Calculated properties

Crystal	Space group	System	experimental value	Theory	Result
Cu₈GeS₆	Pna2₁, orthorhombic	-	Cu8GeS6 (α, Pmn21): density 5.24 g/cm³ (experimental density)	r²SCANh	calculated minimum direct band gap 1.97 eV; crystallographic density D_x 5.24 g/cc; energy relative to competing phases 38 meV atom⁻¹
ordered chalcopyrite zinc tin phosphide	-	temperature: 900, bands: hse06, carriers: electrons, doping: 19	-	perturbation theory (r²SCAN)	electronic dielectric constant supplied to AMSET 10.5
(100)-oriented SrMgCrF₇ surface	P2₁/c, monoclinic	-	-	r²SCAN+U	specific surface energy 0.58 J m-2
copper vanadium selenide	P-43m, cubic	-	-	r²SCAN+rVV10	average volume per atom 21.2 Å³ per atom
Ca3Lu4O9	R3	-	-	r2SCAN meta-GGA	shear modulus of elasticity 54 GPa; modulus of elasticity in tension 143 GPa
BiTh₂N₂	I4/mmm, tetragonal	-	-	r2SCAN meta-GGA	calculated band gap E_g 0.00 eV
Y₂Cu₁₇	R-3m, rhombohedral	-	-	r2SCAN meta-GGA	crystallographic density D_x 8.20 g/cc; cohesive energy of the solid 4.03 eV/atom; N(E_F) 0.441 per eV per atom
Th2S3-type titanium(III) oxide	-	-	Ti2O3 (β, R-3c): formation enthalpy -1520.9 kJ/mol (298 K)	r²SCANh	formation enthalpy -3.20 eV/atom